Computed values

OFR2 predicts that a lead-on-tin substitution (6-fold site) in Ir₂PdSn₄ [R3̄m, #166] (sublattice concentration 1/16) has a density of states within about 0.4 eV of the Fermi level of 0.434 states/eV per atom.
LDA gives 4H(b)-tantalum diselenide a density of states within about 0.4 eV of the Fermi level of 0.533 states/eV per atom.
r2SCAN predicts that a chlorine-on-sulfur substitution in CsAu₃S₂ [P3̄m1, #164] (sublattice concentration 1/12) has a substitution energy of 0.67 eV.
PBEsol gives V₃Rh₂ [Fmmm, #69] a volume of 13.2 Å³/atom.